formula	symmetry	system	theory	remark	result
Cd2Mn2SSe3	No. 1	-	CAM-B3LYP	-	largest spin moment on one atom 4.479 μB
B6NAs5	No. 25	-	PET-OMat-S (machine-learned potential)	-	lowest optical phonon at the zone centre (negative if imaginary) -352.3 cm⁻¹
Hf2Co3Si	P63/mmc	-	rMS-RPBEl	-	computed band gap 0.00 eV
Sc4S3	No. 65	biaxial ε∥ = -4.5%, (001) plane	DFT-PBEsol	-	volume 17.5 Å³/atom
In2Ga2Te3S	No. 63	-	hybrid DFT (HSE06)	doubtful: it includes the strain energy of another functional's geometry	energy relative to the Fmm2 order 3.388 meV/atom
C2H4P4	No. 9	external pressure of 1.5 GPa	MGGAC	-	hole mass (harmonic mean over directions) 1.283 m_e
SnAlF5	Immm	-	DFT-PBEsol	-	onset of strong absorption (10 per μm) 4.176 eV; reflectance at 589 nm 7.055 %; refractive index at 589 nm 1.723; extinction coefficient at 589 nm 0.000; refractive index at 193 nm 1.037; extinction coefficient at 193 nm 0.991
ScBi2S4	R-3m	-	rVV10	-	volume 24.4 Å³/atom
Cd2Pb3S3Se2	No. 44	-	DFT (r2SCAN)	-	volume 32.8 Å³/atom
Ga6AlN2As5	Cm	-3.6% uniaxial strain along [010]	DFT (r2SCAN)	doubtful: the gap is so narrow that the bands may be crossed or inverted	computed band gap 0.14 eV
Ru2NiCu5	No. 12	-	PET-OMat-S (machine-learned potential)	-	energy of formation 0.23 eV/atom
WCu3	No. 71	-	DFT-PBEsol	-	elastic Debye temperature 279.8 K
Sr3Al2In4	C2/m	-	hybrid DFT (HSE06)	-	energy of formation -0.41 eV/atom
Ta2Ge3	No. 12	-	BEEF-vdW	doubtful: it includes the strain energy of another functional's geometry	energy of formation -0.04 eV/atom
CsLiZnF6	P-31c	-	PET-MAD-S 1.6 (machine-learned potential)	-	shear modulus (Hill average) 10.76 GPa; Young's modulus (Hill average) 27.88 GPa; elastic constant C11 39.38 GPa; elastic constant C12 18.13 GPa; elastic constant C13 14.06 GPa; elastic constant C33 34.41 GPa
Ga3AlSe3S	No. 156	external pressure of 4.5 GPa	r2SCAN+D3(BJ)	-	volume 21.5 Å³/atom
VCu3	No. 225	-	MS2	doubtful: it includes the strain energy of another functional's geometry	energy of formation 0.13 eV/atom
Sc2MnAlO6	No. 146	-	hybrid DFT (HSE06)	-	largest spin moment on one atom 3.880 μB
Ni3Cu2Zn3	No. 71	biaxial ε∥ = +3%, (001) plane	SOGGA	-	computed band gap 0.00 eV
InGa3Sb3As	No. 160	-	PET-OMAD-S (machine-learned potential)	-	lowest optical phonon at the zone centre (negative if imaginary) 33.13 cm⁻¹
Mn2Au4Pd3	No. 12	at the lattice parameters of Mn2Au4Cu3	DFT (r2SCAN)	-	density of states within about 0.2 eV of the Fermi level 0.357 states/eV per atom; spin polarisation near the Fermi level -24.87 %; largest spin moment on one atom 4.236 μB
ordered Sn0.25Si0.75O2	No. 5	biaxial ε∥ = +3%, (001) plane	MACE-MPA-0+D3(BJ) (machine-learned potential)	-	volume 16.0 Å³/atom
AuAsSe4	No. 15	-	DFT (LDA)	doubtful: it includes the strain energy of another functional's geometry	energy of formation 0.13 eV/atom
CuSn2As3	No. 9	sheared by +4.5% between the [100] and [010] axes	HSEsol	doubtful: the k-points may have missed a band edge, or a crossing of bands	computed band gap 0.19 eV
CaSnCd2O4	No. 6	-	DFT (r2SCAN)	doubtful: it includes the strain energy of another functional's geometry	energy relative to the Pmm2 order 36.67 meV/atom
TiRu3	No. 139	-	hybrid DFT (HSE06)	-	volume 13.8 Å³/atom
C12H8N2Te4	P-1	at 2 GPa	rVV10	-	density of states within about 0.4 eV of the Fermi level 0.097 states/eV per atom
RbKH2S2O6	No. 1	+3% [001] uniaxial strain	DFT (r2SCAN)	-	energy relative to the unstrained cell 0.647 meV/atom; uniaxial stress, positive in tension 0.714 GPa
Zr2Ru3NiSi2Ge	No. 38	-	hybrid DFT (HSE06)	-	volume 14.9 Å³/atom
NaRhBr6	No. 148	-	DFT (r2SCAN)	doubtful: the cells may be in different spin or electronic states, so their differences needn't come from the stated change	density of states within about 0.2 eV of the Fermi level 0.922 states/eV per atom
Ag2BiGaSe4	No. 2	C2/m-type ordering	DFT (r2SCAN)	-	lattice constant a 3.958 Å; lattice constant b 6.945 Å; lattice constant c 6.955 Å; density 7.474 g/cm³; mean distance to the nearest neighbour 2.753 Å
Co2Al3	No. 164	-	HSE12	-	computed band gap 0.00 eV